With r2SCAN meta-GGA, we obtain for Hf$_{4}$CN$_{3}$ (I4/mmm) a density of 13.48 g/cm³, a mean distance to the nearest neighbour of 2.258 Å, a lattice constant a of 4.551 Å, a lattice constant c of 9.131 Å and a mean distance from the Hf site to its 6 nearest neighbours of 2.278 Å.
Calculations on Sc5Al3N8 (Immm) with r2SCAN meta-GGA yield a formation energy of -1.77 eV per atom.
Calculations on FePdPt2 (P4/mmm) (+1.5% uniaxial strain along [110]) with r2SCAN meta-GGA yield a magnetic moment of 1.17 μB per atom.
Calculations on Hf$_{3}$Cu$_{2}$Ag (Cmm2) with r2SCAN meta-GGA yield a formation energy of -0.12 eV per atom.
Calculations on LaCO$_{3}$F (P-62m) with r2SCAN meta-GGA yield a computed band gap of 4.85 eV.
With SevenNet-0 (machine-learned potential), we obtain for CoNiCd$_{2}$ (P4/mmm) (remark: doubtful: it relaxed to a cell whose proportions differ from the given one's by over 8%) an elastic constant C11 of 157.1 GPa, an elastic constant C12 of 49.35 GPa, an elastic constant C13 of 99.31 GPa, an elastic constant C33 of 133.2 GPa and an elastic constant C44 of 46.06 GPa.
With HSE06 hybrid DFT, we obtain for Zr6ScGa2P3 (C2/m) a volume of 20.3 Å³ per atom.
Calculations on SnAgIn (P4/nmm) with WC yield a density of states within about 0.2 eV of the Fermi level of 0.354 states/eV per atom.
With DFT (PBEsol), we obtain for C15 TaV$_{2}$ a lowest optical phonon at the zone centre (negative if imaginary) of 155.4 cm⁻¹.
Calculations on Li$_{3}$BaSr$_{2}$P$_{3}$ (R32) with PET-OMat-S+D3(BJ) (machine-learned potential) yield a shear modulus (Hill average) of 28.18 GPa, a Young's modulus (Hill average) of 69.49 GPa, a highest zone-centre vibration of the computed cell of 432.0 cm⁻¹, an energy of mixing from LiSrP and LiBaP in the P-6m2 structure of 6.987 meV/atom, a Poisson's ratio (Hill average) of 0.233 and a longitudinal speed of sound in a polycrystal of 4.814 km/s.
With HISS, we obtain for WTiSi$_{2}$ (Imm2) a volume of 14.3 Å³ per atom.
With vdW-DF2, we obtain for Cs2TiF6 (Fm-3m) an onset of strong absorption (10 per μm) of 4.858 eV, a reflectance at 589 nm of 5.860 %, a refractive index at 589 nm of 1.639, an extinction coefficient at 589 nm of 0.000, a refractive index at 193 nm of 1.548 and an extinction coefficient at 193 nm of 0.009.